Calculations on Hf3Ge3N4O6 [Amm2] with DFT (PBEsol) yield an average distance between Ge and its 6 nearest neighbours of 2.023 Å.

Calculations on SnSi2GeO8 [P2] with DFT (PBEsol) yield an average distance between Ge and its 6 nearest neighbours of 1.900 Å and an average distance between Si and its 6 nearest neighbours of 1.823 Å.